Computed values

crystal	symmetry	system	functional	result
HfW2TiO8	Cmmm, no. 65	under uniaxial strain of +1% in the [001] direction, other dimensions fixed	DFT (r2SCAN)	mean distance to the nearest neighbour 1.999 Å; shortest distance from Hf to its first shell of neighbours 2.054 Å; longest distance from Hf to its first shell of neighbours 2.145 Å
GeSi2O6	C2	+2.4% uniaxial strain along [100], other dimensions held	DFT (PBE)	mean distance to the nearest neighbour 1.645 Å; shortest distance from Si to its first shell of neighbours 1.627 Å; longest distance from Si to its first shell of neighbours 1.637 Å
PdIr3GeSi	Pmma, no. 51	in the PdNi3GeSi lattice	DFT (PBE)	mean distance to the nearest neighbour 2.400 Å; mean distance from the Ir site to its first shell of neighbours 2.619 Å
Hf8Si7Ge	Fmmm, no. 69	in the Ti8Si7Ge lattice	DFT (PBEsol)	mean distance to the nearest neighbour 2.615 Å; mean distance from the Hf site to its 12 nearest neighbours 2.732 Å
PtCo2NiSi4	Pm, no. 6	in the PtPd2NiSi4 lattice	DFT (PBEsol)	mean distance to the nearest neighbour 2.361 Å; mean distance from the Co site to its 10 nearest neighbours 2.611 Å
LiCrS2	P-3m1, no. 164	in the LiTiS2 lattice	DFT (PBEsol)	mean distance to the nearest neighbour 2.433 Å; mean distance from the Cr site to its 6 nearest neighbours 2.375 Å
HfAuGa	P-6m2, no. 187	+4.5% biaxial strain in (0001), no Poisson relaxation	DFT (PBE)	mean distance to the nearest neighbour 2.836 Å; shortest distance from Ga to its first shell of neighbours 2.707 Å; longest distance from Ga to its first shell of neighbours 2.707 Å
MgSiP2	I-42d	on the lattice of MgSiAs2	DFT (PBEsol)	mean distance to the nearest neighbour 2.409 Å; mean distance from the P site to its 4 nearest neighbours 2.493 Å
ScSn2BiO6	P4/mmm, no. 123	in the ScPb2BiO6 lattice	DFT (PBEsol)	mean distance to the nearest neighbour 2.190 Å; mean distance from the Sn site to its 12 nearest neighbours 2.938 Å
RuCo2NiSi8	P2/m, no. 10	-3.6% biaxial strain in (100), no Poisson relaxation	DFT (PBE)	mean distance to the nearest neighbour 2.272 Å; shortest distance from Co to its first shell of neighbours 2.236 Å; longest distance from Co to its first shell of neighbours 2.287 Å
Ti3C2Sn	P6_3/mmc, no. 194	in the Ti3C2Ge lattice	DFT (r2SCAN)	mean distance to the nearest neighbour 2.207 Å; mean distance from the Sn site to its 12 nearest neighbours 2.959 Å
Na2TaNbO6	R3	+1% uniaxial strain along [0001], other dimensions held	DFT (PBE)	mean distance to the nearest neighbour 2.026 Å; shortest distance from O to its first shell of neighbours 1.913 Å; longest distance from O to its first shell of neighbours 2.108 Å
ScPb2NbO6	P4/mmm, no. 123	in the LuPb2NbO6 lattice	DFT (r2SCAN)	mean distance to the nearest neighbour 2.183 Å; mean distance from the Sc site to its 6 nearest neighbours 2.114 Å
SnPbTe2	-	sheet	DFT (PBEsol)	mean distance to the nearest neighbour 2.933 Å; height between the outermost atoms 3.209 Å; lattice constant a 4.509 Å; mean distance from the Pb site to its 3 nearest neighbours 3.118 Å
rock-salt VO	-	in the VN lattice	DFT (r2SCAN)	mean distance to the nearest neighbour 2.053 Å; mean distance from the O site to its 6 nearest neighbours 2.053 Å
Nb3Sn	Pm-3n, no. 223	in the Nb3Ge lattice	DFT (PBEsol)	mean distance to the nearest neighbour 2.627 Å; mean distance from the Sn site to its 12 nearest neighbours 2.853 Å